Compound	Space group	Case	Method	Result
MoReTe4	P-6m2	at 1 GPa	rVV10	ΔV/V$_0$ -2.573 %
Hf$_2$ZrC$_3$	Cmcm, orthorhombic	-2.4% (001) biaxial strain	DFT-PBE	volume 12 Å³ per atom